When the zirconium iridium silicide ZrIrSi (space group P-62m, no. 189) is calculated with DFT (LDA) (remark: doubtful: it includes the strain energy of another functional's geometry), the E_f is -1.13 eV per atom.

We ran PET-MAD-S 1.6 (machine-learned potential) on Sr4As2ClBr (space group P-1) and found that its volume per atom is 31.6 Å^3/atom.

When the rubidium indium bismuth chloride Rb2InBiCl6 (space group Fm-3m, no. 225) is calculated with DFT-r2SCAN, the median photon energy of the optical transitions is 3.677 eV.

We ran DFT-PBEsol on the cadmium aluminum fluoride CdAlF5 (space group Immm, no. 71) and found that its onset of the high-absorption region (α ≥ 10/μm) is 6.124 eV, its spectral reflectance at 589 nm is 3.629 %, its refractive index n (λ = 589 nm) is 1.471, its Im(ñ) at 589 nm is 0.000, its refractive index n (λ = 193 nm) is 1.641 and its Im(ñ) at 193 nm is 0.206.

We ran WC on AuBi (space group P63/mmc) and found that its E_f is -0.08 eV per atom.

We ran SevenNet-l3i5 (machine-learned potential) on the samarium tantalum oxide Sm6TaO12 (space group R-3, no. 148) and found that its C44 is 55.19 GPa, its isotropic Poisson ratio (VRH) is 0.311, its longitudinal wave speed cL in a polycrystal is 5.274 km/s, its aggregate shear-wave velocity VS is 2.762 km/s and its θD^el is 374.0 K.

When TiSi (titanium monosilicide) (space group Cmmm, no. 65) (uniaxial ε_[001] = +1.5%, ε⊥ = 0) is calculated with DFT-PBEsol, the calculated bandgap energy is 0.00 eV. Experimentally, unstrained TiSi (Pnma) has a band gap of 0 eV (metallic, no gap).

We ran DFT-r2SCAN on Cd5Zn3S7Te (space group Cm) and found that its me* is 0.16 m_e.